Task: estimate the GGA-PBE result for the (0 0 1) orthorhombic Ag2Se surface (15.4 Å film).
Answer: nearest-neighbor distance averaged over all atoms 2.653 Å, height difference between the highest and lowest nuclei in the film 14.80 Å and shortest interatomic distance 2.539 Å

Task: estimate the r2SCAN meta-GGA result for the (0001) rhombohedral Sb surface (R-3m) (14.7 Å film).
Answer: nearest-neighbor distance averaged over all atoms 2.929 Å, height difference between the highest and lowest nuclei in the film 13.13 Å and shortest interatomic distance 2.927 Å

Task: estimate the GGA-PBEsol result for the (110) surface of zinc-blende ZnSe (F-43m) (8.0 Å film).
Answer: nearest-neighbor distance averaged over all atoms 2.394 Å, height difference between the highest and lowest nuclei in the film 6.363 Å and shortest interatomic distance 2.384 Å

Task: estimate the GGA-PBEsol result for the (1 0 0) In2Sc3YN6 surface (C2/m) (14.6 Å film).
Answer: nearest-neighbor distance averaged over all atoms 2.200 Å, height difference between the highest and lowest nuclei in the film 13.07 Å and shortest interatomic distance 2.036 Å

Q: What does DFT-LDA give for the (10-10) surface of Co2NiSi6 (P-3m1) (6.5 Å film)?
A: The nearest-neighbor distance averaged over all atoms is 2.255 Å, the height difference between the highest and lowest nuclei in the film is 5.287 Å and the shortest interatomic distance is 2.240 Å.

Task: estimate the r2SCAN meta-GGA result for a (11-20) slab of MgSe (about 8 Å thick, with Te for the outermost Se).
Answer: nearest-neighbor distance averaged over all atoms 2.597 Å, z_max − z_min of the atomic positions 7.268 Å and nearest-neighbor distance between a substituted site and the rest of the film 2.708 Å

Q: What does GGA-PBE give for the (11-20) surface of ZnAl (R-3m) (5.7 Å film)?
A: The nearest-neighbor distance averaged over all atoms is 2.658 Å, the height difference between the highest and lowest nuclei in the film is 4.197 Å and the shortest interatomic distance is 2.642 Å.

Task: estimate the GGA-PBE result for the (0 1 0) V2Nb2CN3 surface (Cm) (7.6 Å film).
Answer: nearest-neighbor distance averaged over all atoms 1.981 Å, height difference between the highest and lowest nuclei in the film 6.262 Å and shortest interatomic distance 1.836 Å

Q: What does GGA-PBEsol give for a (001) slab of Hf3C2N (about 14 Å thick, with Si for the outermost C)?
A: The nearest-neighbor distance averaged over all atoms is 2.250 Å, the z_max − z_min of the atomic positions is 13.46 Å and the nearest-neighbor distance between a substituted site and the rest of the film is 2.575 Å.

Task: estimate the GGA-PBEsol result for the (0 1 0) SnCa surface (Cmcm) (17.2 Å film).
Answer: nearest-neighbor distance averaged over all atoms 3.078 Å, height difference between the highest and lowest nuclei in the film 14.28 Å and shortest interatomic distance 2.917 Å

Q: What does rev-vdW-DF2 give for a two-dimensional (2D) nanosheet of SnBaF4 (P4/nmm) (1 layer)?
A: The nearest-neighbor distance averaged over all atoms is 2.345 Å, the z_max − z_min of the atomic positions is 8.318 Å and the unit-cell edge length a is 4.377 Å.

Q: What does PBE+D3(BJ) give for a two-dimensional (2D) nanosheet of WNbS4 (Cm) (1 layer)?
A: The nearest-neighbor distance averaged over all atoms is 2.422 Å, the z_max − z_min of the atomic positions is 3.160 Å, the unit-cell edge length a is 3.241 Å and the length of lattice vector b is 5.626 Å.